Simulation summary

Compound	Symmetry	Case	Method	Remark	Result
Ni7AlGe2	I4/mmm, tetragonal	-	MS0	-	mean density of states in a window of roughly ±0.2 eV centred on EF 0.560 states/eV per atom
ScZrBi	P4/nmm, tetragonal	-	hybrid DFT (HSE06)	-	mean density of states in a window of roughly ±0.2 eV centred on EF 0.647 states/eV per atom
Co3N	P6322	+1.6% biaxial strain in the (10-10) plane	hybrid DFT (HSE06)	-	mean density of states in a window of roughly ±0.2 eV centred on EF 0.092 states/eV per atom; spin polarization near EF 38.27 %; max. atomic spin moment ms 1.499 Bohr magnetons
PtNi4	I4/m, tetragonal	+2.4% biaxial strain in the (001) plane, other dimensions held	v2-sregTM	-	mean density of states in a window of roughly ±0.2 eV centred on EF 1.343 states/eV per atom; spin polarization near EF -73.35 %; max. atomic spin moment ms 0.738 Bohr magnetons
FePt3B4	Pmm2	-	TM	-	mean density of states in a window of roughly ±0.2 eV centred on EF 0.284 states/eV per atom; spin polarization near EF -6.44 %; max. atomic spin moment ms 1.078 Bohr magnetons
Lu3Zn4Si2	P-62m	-	WC+SOC	-	mean density of states in a window of roughly ±0.2 eV centred on EF 0.361 states/eV per atom
YAu2SnAl	P4/nmm, tetragonal	-	DFT-LDA	doubtful	mean density of states in a window of roughly ±0.2 eV centred on EF 0.300 states/eV per atom
VCr5	Cmmm	-	HISS	-	mean density of states in a window of roughly ±0.2 eV centred on EF 0.401 states/eV per atom
BaMoSe3	P63/mmc	at 1 GPa	DFT (r2SCAN)	-	mean density of states in a window of roughly ±0.2 eV centred on EF 0.388 states/eV per atom; spin polarization near EF 66.20 %; max. atomic spin moment ms 1.386 Bohr magnetons
NbTi2SSe5	P3m1	+1% biaxial strain in the (0001) plane	vdW-DF	-	mean density of states in a window of roughly ±0.2 eV centred on EF 0.431 states/eV per atom
TiAl3-type Pd3In	I4/mmm, tetragonal	+3% uniaxial strain along [100], other dimensions held	DFT (r2SCAN)	-	mean density of states in a window of roughly ±0.2 eV centred on EF 0.380 states/eV per atom; mean Fermi velocity ⟨vF⟩ 6.869 10⁵ m/s; ΔE vs. the undeformed cell 8.822 meV/atom; stress along the uniaxial loading direction (positive for tension) 5.695 GPa
ordered MnGa0.5Al0.5	P4/mmm, tetragonal	-	optB86b-vdW	-	mean density of states in a window of roughly ±0.2 eV centred on EF 0.845 states/eV per atom; mean Fermi velocity ⟨vF⟩ 2.387 10⁵ m/s; spin polarization near EF -70.00 %; max. atomic spin moment ms 1.827 Bohr magnetons
Cr2Pd3Pt5	Pm, monoclinic	no spin	DFT (r2SCAN)	-	mean density of states in a window of roughly ±0.2 eV centred on EF 1.107 states/eV per atom; energy relative to the FM-initialized state 862.3 meV per Cr atom
Hf2Zr2NbN5	R-3m, rhombohedral	-	TM	doubtful	mean density of states in a window of roughly ±0.2 eV centred on EF 0.376 states/eV per atom
CoSnAl2	Cmcm, orthorhombic	-	r²SCAN-L	-	mean density of states in a window of roughly ±0.2 eV centred on EF 0.419 states/eV per atom
RhCoAl2	Fm-3m	-	SCAN+rVV10	-	mean density of states in a window of roughly ±0.2 eV centred on EF 0.318 states/eV per atom; mean Fermi velocity ⟨vF⟩ 4.024 10⁵ m/s